Calculated properties

In experiments on unstrained Y2O3 (cubic, Ia-3), the band gap is 5.6 eV.
Task: estimate the GGA-PBEsol result for monoclinic Y2O3 (space group C2/m, no. 12) (+4.5% biaxial strain in the (010) plane, other dimensions held).
Answer: calculated electronic band gap 3.85 eV